* a C dangling bond (backed by three C, a C on a Si site of the top layer) near the interface of SiO2 on the polar faces of 4H-SiC (model 4), 0.9 Å into the 4H-SiC from interface 1, the Si face, (0001), of 4H-SiC against SiO2, total charge 0, reaction: C-Cl + H2O → C-OH + HCl: r2SCAN + harmonic transition-state theory (remark: one path at one site in one model; an end point may not be fully relaxed; the path dips below its start; only H's modes are counted, with one too many at the saddle; no tunnelling; not checked against measurements) forward kinetic isotope effect, k<sub>H</sub>/k<sub>D</sub>, at 125 °C 1.3, forward kinetic isotope effect, k<sub>H</sub>/k<sub>D</sub>, at 400 °C 1.2